r2SCAN+rVV10 with HSE06 band edges predicts that Sr₃Sn₂O₇(100) with a Fe(100) overlayer (remark: this method failed a lab check: a barrier's change between two metals on one substrate) has a φBn of 0.0573 eV and a φBp of 4.07 eV.
r2SCAN with HSE06 band edges gives Si(111) with a ScSi overlayer, with Te segregation (remark: this method failed a lab check: a barrier's change on adding atoms) a φBn of 0.494 eV and a φBp of 0.625 eV.
r2SCAN with hybrid band edges predicts that a Sc₀.₆Si₀.₄O₁.₄₆N₀.₁₆/GaN stack (remark: a learned potential made the glass; this method failed a lab check: barrier for electrons) has a conduction band lineup (insulator measured from the semiconductor) of 2.52 eV.
r2SCAN+rVV10 with HSE06 band edges predicts that P63/mmc Ti3AlC2(0001) on F-43m InSb(111)A (remark: this method failed a lab check: a barrier's change between two metals on one substrate) has a φBn of 0.311 eV and a φBp of -0.222 eV.